First-principles data

1. C₂₆H₂₈N₄O₁₀ (P1̄, no. 2): r2SCAN r²SCAN bandgap excluding SOC 1.99 eV
2. LaGaZrO₅ (C2/c, no. 15): r2SCAN r²SCAN bandgap excluding SOC 4.80 eV
3. CuScHfS4 (Imma): r2SCAN r²SCAN bandgap excluding SOC 0.18 eV
4. KBaI₂Br (Cmcm, no. 63): r2SCAN r²SCAN bandgap excluding SOC 3.93 eV
5. NaH₂AsO₄·H₂O (P2₁/m, no. 11): r2SCAN r²SCAN bandgap excluding SOC 4.85 eV
6. SrThP₂ (R3̄m, no. 166): r2SCAN r²SCAN bandgap excluding SOC 0.74 eV
7. C₁₃H₁₂HgN₈ (P1̄, no. 2): r2SCAN r²SCAN bandgap excluding SOC 1.99 eV
8. NaLiScCl₅ (C2/c, no. 15): r2SCAN r²SCAN bandgap excluding SOC 4.14 eV
9. CeRhSb (F4̄3m, no. 216): r2SCAN r²SCAN bandgap excluding SOC 0.31 eV
10. Mg₃ZnO₄ (Cm, no. 8): r2SCAN r²SCAN bandgap excluding SOC 3.21 eV
11. yttrium molybdate (Y₂Mo₃O₁₂) (Pba2, no. 32): r2SCAN r²SCAN bandgap excluding SOC 3.98 eV [experiment: Y2Mo3O12 (phase not stated): optical gap = 4.1 eV (undoped, sol-gel sample, absorbs water, optical absorption)]
12. RbNbBr₃Cl₃ (R3m, no. 160): r2SCAN r²SCAN bandgap excluding SOC 1.73 eV
13. SrGeSe₂ (Pmn2₁, no. 31): r2SCAN r²SCAN bandgap excluding SOC 1.31 eV
14. Ca₂Ti₆O₁₁N₂ (Cm, no. 8): r2SCAN r²SCAN bandgap excluding SOC 2.41 eV
15. (H₃O)₂C₂O₂N₈ (C2/m, no. 12): r2SCAN r²SCAN bandgap excluding SOC 3.30 eV
16. Ba₃P₂Se₈ (P2₁/c, no. 14): r2SCAN r²SCAN bandgap excluding SOC 1.53 eV